| formula | space group | method | bulk resistivity times mean free path along the axis where the product is largest [×10⁻¹⁶ Ω m²] |
|---|---|---|---|
| Ca2IrPt3Sn4 | P-4m2 | r2SCAN meta-GGA | 38.6 |